Formula, Symmetry, System, measured, Method, Remark, Result
Al4GeO8, C2/m, -, -, vdW-DF-cx, -, hole eff. mass (directional harmonic avg.) 4.828 m_e
B2 MgY, -, -, -, GGA-PBE, -, DOS near EF (about ±0.4 eV) 1.055 states/eV per atom
SnSi3, "Pmn2_1, No. 31", "neutral vacancy on the Sn sublattice, 32-atom cell", -, r²SCAN, doubtful, M_tot per cell 0.074 μB
C54 titanium digermanide, "Fddd, No. 70", -, -, r²SCAN, -, DOS near EF (about ±0.2 eV) 0.326 states/eV per atom
In2AlAs3 (100) surface, "I-4m2, No. 119", 8.4 Å film, -, DFT-LDA, -, calculated minimum direct energy gap 0.940 eV
NbWTe4, "Pmn2_1, No. 31", -, -, PBE+D3(BJ), -, DOS near EF (about ±0.4 eV) 0.371 states/eV per atom
Nb3WO8, "C222, No. 21", -, -, DFT-LDA, doubtful: the cell and its end members may not have kept one structure, mixing energy relative to NbO2 and WO2 in the I41/amd structure -14.87 meV per atom
hexagonal Ag2O, P-3m1, -, Ag2O (Pn-3m): band gap 1.2 eV, SCAN, -, calculated band gap Eg 0.00 eV
AlGaAs2, Cm, "(010) surface, 4.0 Å film", -, DFT-LDA, -, conduction band minimum below the vacuum level 3.98 eV
ZrTiMoN3, "Pm, No. 6", -, -, r²SCAN, -, cell volume per atom 10.6 Å3/atom
zinc-blende SiGe, F-43m, "neutral H interstitial, 54-atom cell, Ge-rich", -, PET-OMat-S (machine-learned potential), -, formation energy E_f 1.18 eV
Ge2STe (010) surface, "Cm, No. 8", 8.0 Å film, -, HSE06@PBE, -, ionization potential (IP) 4.99 eV